DFT results

YRu2Ga2C (P4/mmm, No. 123), with the lattice vectors of YFe2Ga2C; r2SCAN (remark: without LO-TO splitting); highest zone-center phonon: 732 cm-1
TlInZnSiTe4 (I222), +1.5% uniaxial strain along [100]; HISS (remark: without LO-TO splitting); highest zone-center phonon: 371 cm-1
ScSi2NbO8 (I-4m2, No. 119); PET-OMat-S (machine-learned potential) (remark: without LO-TO splitting); highest zone-center phonon: 998 cm-1
wurtzite CdSe (P63mc); r2SCAN (remark: without LO-TO splitting); highest zone-center phonon: 184 cm-1